First-principles data

compound & symmetry & method & result \\
\hline
HfNbCN & P3m1 & GGA-PBE & density 10.69 g/cm³; mean distance to the nearest neighbour 2.241 Å; lattice constant a 3.130 Å; lattice constant c 5.444 Å; mean distance from the Hf site to its 6 nearest neighbours 2.284 Å \\
InBSb2 & R3m & optB88-vdW & formation energy 0.44 eV/atom \\
HfMo$_{2}$N$_{3}$ & P$\bar{6}$m2 & PET-OMat-S (machine-learned potential) & formation energy -0.74 eV/atom \\
Sc$_{2}$In$_{3}$AlN$_{6}$ & Amm2 & revTPSS & mean electron effective mass 0.17 m_e \\